Compound	Symmetry	System	Functional	Cell volume per atom [Å3/atom]
MoBaF6	R-3	-	hybrid DFT (HSE06)	23
Pt4Mo	I4/m	-	hybrid DFT (HSE06)	15
Al3PtZr3Ge2	P-62m	-	AM05	17
Tl2HSBr	P2_1/m	-2% uniaxial strain along [100]	DFT (r2SCAN)	27